DFT results

RuSiO4 (P-421m) | DFT (r2SCAN) | ΔHf -1.98 eV/atom
triclinic Y4O5 (P-1) | DFT (r2SCAN) | ΔHf -3.52 eV/atom
monoclinic TiTa2O6 (C2/m) | r²SCAN+U | ΔHf -3.12 eV/atom
Sr2CoRuO6 (C2/m) | r²SCAN+U | ΔHf -2.13 eV/atom
trigonal ScAg2Sn (P3m1) | DFT (r2SCAN) | ΔHf -0.29 eV/atom
orthorhombic Ti3SiO8 (Pnn2) | r²SCAN+U | ΔHf -3.17 eV/atom
Ho3Ru3InGa8 (Pm-3m) | DFT (r2SCAN) | ΔHf -0.64 eV/atom
rhombohedral Ca3Pm3TlGeN2 (R-3m) | r²SCAN+rVV10 | ΔHf -1.03 eV/atom